First-principles data

Au (Fm-3m), La migration by the vacancy mechanism, on Au's site, paired with a vacancy of Au
functional: r²SCAN
Bader charge of La (at the transition state): 1.67 e
magnetic moment of La (at the transition state): 0 μB
relaxation volume (at the transition state): 12.0 Å³
shortest La-Au distance (at the transition state): 2.98 Å

Au/o-ZrO2/Au stack in short circuit ((001)-oriented Pca2_1 film, (111)-oriented metal), monodomain ferroelectric 8 cation layers thick, fcc Au strained to be commensurate with it, sharp interfaces, zero of polarization at cubic fluorite
functional: LDA on r²SCAN+rVV10 geometries
remark: the same calculation in r2SCAN+rVV10 missed its lab check; an electrode reconstructed; includes any change in the interface's bonding
change in the electron barrier on polarization switching (pointing away from the electrode minus toward it): -0.16 eV

unfunctionalized ZrN(100), ordered monolayer of the phosphonic acid C18H39O3P (R-PO(OH)2 → RPO3H* + ½ H2, R = octadecyl)
functional: rev-vdW-DF2
remark: this kind of calculation missed its lab check
packing density with the lowest energy per molecule (out of 3.18, 3.82 and 4.77): 3.82 molecules/nm²

pristine β-Ga2O3(010), Zn atom (in C2H5Zn; bonded to C, and to 2 O and Ga of the surface) of reacted ZnEt2 (split into C2H5Zn (on Ga and O) and C2H5 (on Ga)), θ = 0.73 nm⁻²
functional: HSE06 ΔSCF on r²SCAN+rVV10 geometries
remark: not checked against measurements; the surface is metastable, as it has a lower form; other products may be lower
core-level Zn 2p3/2 binding-energy shift (relative to Zn bonded to 2 C in gaseous ZnEt2): 0.31 eV

gaseous CF3SF5, name: trifluoromethylsulfur pentafluoride
functional: binary-encounter-Bethe (BEB) theory on G0W0 levels//ωB97X-D3(BJ)
remark: not checked against measurements
electron energy at the peak of the ionization cross section: 121 eV

exchange reaction SiHBr3(g) + BH3(g) → SiH2Br2(g) + BH2Br(g)
functional: ωB97X-D3(BJ)
Si-H distance (new bond in the first product): 1.47 Å
Si-H Mayer bond order (new bond in the first product): 0.95
Hirshfeld charge on the Si in the first product: 0.30 e
B-Br distance (new bond in the second product): 1.89 Å
B-Br Mayer bond order (new bond in the second product): 1.34
Hirshfeld charge on the B in the second product: 0.15 e

Mn substituting for Cu at the Σ5 (210)[001] symmetric tilt grain boundary in fcc Cu, one Mn atom per 0.14 nm² of boundary, pulled along its normal at 0 K with the lateral lattice held, 30-site bicrystal 3.6 Å across at its narrowest with boundaries 12 Å apart, strain counted from the clean bicrystal's length
functional: r²SCAN
distance between the Cu-Cu neighbours that the load stretches most (at the highest stress): 3.07 Å
radius of the largest void, to the nearest nucleus (at the highest stress): 2.3 Å
largest lateral slip between neighbouring atoms (at the highest stress): 0.1 Å

(100) surface of Si0.5Ge0.5 in the 2×1 reconstruction with one F at each end of every dimer, etch step (*Ge)(*Si)GeF2 + H(g) → (*Ge)GeHF2 + *Si• (H• breaking the Ge-Si back bond, from the Ge side; once the site has reacted with 1 F2), at a site with one Ge that starts bonded to F at 1.72, F at 1.78, Si at 2.40 and Ge at 2.43 Å, whose 2.40 Å bond breaks, 1.22 nm² cell
functional: HSE06-D3(BJ)//r²SCAN+rVV10
remark: its k-points omit Γ, so the gap may be too wide; one random arrangement of the alloy
calculated gap of the thin slab with its surface states (before the step): 1.91 eV
highest occupied level of the slab (before the step, relative to vacuum): -7.36 eV
lowest unoccupied level of the slab (before the step, relative to vacuum): -5.45 eV